Simulation summary

Calculations on Nb2AlN3 in C2/m with DFT-PBEsol yield a density of electronic states g(E) within roughly 0.4 eV on either side of the Fermi level of 0.326 states/eV per atom.
With PBE+D3(BJ), we obtain for TiPt3SSe7 in Pm (remark: doubtful) a density of electronic states g(E) within roughly 0.4 eV on either side of the Fermi level of 0.230 states/eV per atom.
Calculations on NiCuIn in P3m1 with DFT (r2SCAN) yield a density of electronic states g(E) within roughly 0.4 eV on either side of the Fermi level of 0.488 states/eV per atom.
Calculations on HfZrSi2 in P21/m with DFT-PBE yield a density of electronic states g(E) within roughly 0.4 eV on either side of the Fermi level of 0.290 states/eV per atom.
With DFT (LDA), we obtain for InB5N4P2 in P3m1 (cell parameters taken from GaB5N4P2) a density of electronic states g(E) within roughly 0.4 eV on either side of the Fermi level of 0.296 states/eV per atom.
Calculations on Ni5Ge3 in C2/c (-1% uniaxial strain along [001]) with DFT-PBEsol yield a density of electronic states g(E) within roughly 0.4 eV on either side of the Fermi level of 0.525 states/eV per atom, a strain energy Es of 0.685 meV/atom and a uniaxial stress (tension positive) of -1.750 GPa.
Calculations on NbW3Se8 in Pm with r²SCAN+D3(BJ) yield a density of electronic states g(E) within roughly 0.4 eV on either side of the Fermi level of 0.335 states/eV per atom.
With DFT-PBEsol, we obtain for WMoRuO9 in P4mm ((110) biaxial strain, ε = +1%) (remark: doubtful) a density of electronic states g(E) within roughly 0.4 eV on either side of the Fermi level of 0.304 states/eV per atom.